First-principles data

According to SevenNet-0 (machine-learned potential), ordered Sc0.5Ga0.5N [P3m1, #156] has a volume of 13.3 Å³/atom.

At the DFT-LDA level, Pb3Sn3S5Se [Cm, #8] (-4.5% isotropic strain within the (001) plane) shows a volume of 23.4 Å³/atom.